When Y4PbPTe2 (space group #74) is calculated with PET-OMAD-S (machine-learned potential) (remark: without LO-TO splitting), the ω_max(Γ) is 202 1/cm.
We ran PET-OMat-S (machine-learned potential) on Y2Co3RuGe4 (space group P-4m2) (remark: without LO-TO splitting) and found that its ω_max(Γ) is 311 1/cm.
We ran HSE06 on Ru3Ni3GeSi5 (space group #99) (remark: without LO-TO splitting) and found that its ω_max(Γ) is 427 1/cm.
When K2GeI6 (space group I4/m) is calculated with PBEsol+D3 (remark: without LO-TO splitting), the ω_max(Γ) is 175 1/cm.
We ran rVV10 on C4H10N2O4 (space group #19) (at 2 GPa) (remark: without LO-TO splitting) and found that its ω_max(Γ) is 3419 1/cm.
When CdZn7S5Se3 (space group #156) is calculated with Stillinger-Weber (force field) (remark: without LO-TO splitting), the ω_max(Γ) is 456 1/cm.
When Mg2Pt9Ir (space group P4/mmm) is calculated with PET-OMat-S (machine-learned potential) (remark: without LO-TO splitting), the ω_max(Γ) is 281 1/cm.
When V6SnSb (space group #200) is calculated with SevenNet-0 (machine-learned potential) (remark: without LO-TO splitting), the ω_max(Γ) is 218 1/cm.
When hunchunite (Au2Pb) (-1.5% biaxial strain in the (001) plane, other dimensions held) is calculated with PBEsol (remark: without LO-TO splitting), the ω_max(Γ) is 200 1/cm.
When Ag2In3Bi (space group #42) is calculated with PBEsol (remark: without LO-TO splitting), the ω_max(Γ) is 165 1/cm.
When Mo2S2SeTe (space group #156) (-3% biaxial strain in the (0001) plane) is calculated with r2SCAN+D3(BJ) (remark: without LO-TO splitting), the ω_max(Γ) is 448 1/cm.
When Pt4PdNi (space group #65) is calculated with MACE-MPA-0 (machine-learned potential) (remark: without LO-TO splitting), the ω_max(Γ) is 199 1/cm.
When kotulskite (palladium monotelluride) (+2.25% shear strain between [1-100] and [0001]) is calculated with PBEsol (remark: without LO-TO splitting), the ω_max(Γ) is 185 1/cm.
We ran r²SCAN on Ca2MgRu2 (space group #71) (remark: without LO-TO splitting) and found that its ω_max(Γ) is 321 1/cm.
We ran LDA on SnSSe (space group P63mc) (remark: without LO-TO splitting) and found that its ω_max(Γ) is 321 1/cm.
We ran MACE-MPA-0 (machine-learned potential) on InGaB2N4 (space group #121) (remark: without LO-TO splitting) and found that its ω_max(Γ) is 874 1/cm.